Compound; Symmetry; Case; Method; Remark; Result
clean TiN(100); -; "reaction [C4H7O]* + Mo(PhEt)2 → [C4H7O]Mo(PhEt)* + PhEt (Mo(PhEt)2 = bis(ethylbenzene)molybdenum) at a full inhibitor layer of butanal (bound by butanal → C4H7O* + ½ H2; 5.6 per nm²), lateral cell area: 1.78 nm²"; r2SCAN+rVV10; "not checked against measurements; its electronic state is in doubt"; reaction energy (from the separated reactants to the adsorbed products) 2.38 eV
aqueous cleavage of the Si-O bond of Si(CH3)3-OSi(OH)3 (a cluster model of a silylated oxide or low-k film) by water; -; extra explicit H2O: 3, medium: pure water, mechanism: direct with no adduct; ωB97M-V/C-PCM//B3LYP-D4; this method missed its lab check; "Gibbs energy barrier at 25 °C (largest rise from the reactants or any minimum reached first) 157.7 kJ/mol; log10 of the Eyring rate per bond in s⁻¹ (25 °C, in pure water) -14.8"
β-Si3N4(0001) surface with OH and NH densities of 6.0 and 6.0 nm⁻², respectively; -; "reaction O-H* + MoO2Cl2 → O-MoO2Cl* + HCl at a full inhibitor layer of (dimethylamino)trimethylsilane (bound by SiMe3(NMe2) + H* → SiC3H9* + C2H7N; 2.0 per nm²), less one molecule per cell,, lateral cell area: 1.50 nm²"; optB88-vdW//r2SCAN+rVV10; "not checked against measurements; the slab has a lower form"; "transition-state energy (relative to the separated reactants) -0.07 eV; activation barrier (from the adsorbed state) 0.70 eV; reaction energy (from the separated reactants to the adsorbed products) -0.42 eV; reaction energy (from the separated reactants to the separated products) -0.17 eV"
an isolated pair of neutral Ti and Lu atoms; -; lowest electronic state found, relative to the separate atoms; scalar-relativistic LDA; not checked against measurements; "interaction energy (0.3 Å apart) 8780.6 eV; interaction energy (0.35 Å apart) 5839.0 eV; interaction energy (0.4 Å apart) 3978.5 eV; interaction energy (0.45 Å apart) 2758.1 eV; interaction energy (0.5 Å apart) 1959.7 eV; interaction energy (0.6 Å apart) 1060.0 eV"
Mo(CH3)Cl3 on the (110) surface of molybdenum; -; -; optB88-vdW//rev-vdW-DF2; "the same calculation in rev-vdW-DF2 missed its lab check; a bond is so stretched that an adsorbate may be little more than its pieces"; formation energy (against Mo(s), CH4(g), HCl(g) and H2(g)) -4.43 eV
W; Im-3m; in shear on (123) along [11-1], other stresses relaxed; r²SCAN; -; "strain normal to the plane (at 1.4% shear strain) 0.1 %; strain normal to the plane (at 3.5% shear strain) 0.2 %; strain normal to the plane (at 7% shear strain) 0.7 %; strain normal to the plane (at 10.5% shear strain) 1.4 %; strain normal to the plane (at 14% shear strain) 2.3 %; strain normal to the plane (at 17.5% shear strain) 3.1 %"
surface step BHOC(CH3)(CHC(CH3)(O))* → BOC(CH3)(CHC(CH3)(O))* + H* on the Ir(211) surface; -; -; optB88-vdW//rev-vdW-DF2; the same calculation in rev-vdW-DF2 missed its lab check; activation barrier from the adsorbed reactant 0.38 eV
Fd-3m Ge with [Bi_Ge] = 1.4×10²¹ cm⁻³ (3.12% of lattice sites); -; periodic neutral impurities, r2SCAN lattice of the undoped host, spin-orbit coupling neglected, conduction band minimum taken at the L point; TASK on r2SCAN geometries; "not checked against measurements; the sampled k-points may miss some valleys"; Fermi level above the conduction band edge (undoped host with as many electrons in jellium) 0.553 eV
H-covered GaN(0001) surface with (2×2) periodicity and N adatoms; -; reaction InCH3(g) → InCH3* (adsorption of a growth species), 1.05 nm² slab cell; rev-vdW-DF2//r2SCAN+rVV10; "not checked against measurements; a bond of the slab itself opens"; adsorption energy (negative if bound) -1.64 eV
monoclinic Al7 In1 N8; Cm, monoclinic; point defect Be(Al), ordered compound, not a random alloy, Wyckoff site 4b, 4 × N at d_avg = 1.89 Å; DD-RSH-CAM; -; "distance from the Be atom to its nearest neighbour, N (charge +1) 1.73 Å; displacement of the Be atom from the lattice site (charge +1) 0.33 Å; distance from the Be atom to its nearest neighbour, N (charge 0) 1.67 Å; displacement of the Be atom from the lattice site (charge 0) 0.48 Å; distance from the Be atom to its nearest neighbour, N (charge -1) 1.77 Å; displacement of the Be atom from the lattice site (charge -1) 0.04 Å"
vacuum-separated HfO2 (110) slab containing 6 cation planes and constructed from the tetragonal structure (space group P42/nmc); -; 1 oxygen per 26 Å² of each face exchanged for 2 fluorine apiece, indices for lattice parameters 3.6, 3.6 and 5.2 Å; r2SCAN+rVV10; "not checked against measurements; it may have no barrier to the lower form; only metastable; the k-mesh can miss a band edge"; "electron affinity (from the bulk band edge, face with the higher vacuum level) 3.53 eV; electron affinity (from the bulk band edge, face with the lower vacuum level) 3.40 eV"
ruthenium thermal ALD on Ru(10-15), metal precursor Ru(C5H4C2H5)2, co-reactant NH3; -; doses: 10 Pa for 2 s then 100 Pa for 10 s, with 5 s purges; a mean-field microkinetic model on r2SCAN+rVV10//rev-vdW-DF2 (worse than guessing on published processes); "this model missed its lab check; every site acts as a step edge in the model; the precursor already loosens a ligand as it lands; the model has no sink for the precursor's carbon, so any that stays limits growth; no growth of Ru, with solid C favoured; that may be false, as this functional puts deposition too far uphill"; "net Ru growth per cycle (200 °C) 0.00 atoms/nm²; net Ru growth per cycle (300 °C) 0.00 atoms/nm²; net Ru growth per cycle (400 °C) 0.00 atoms/nm²"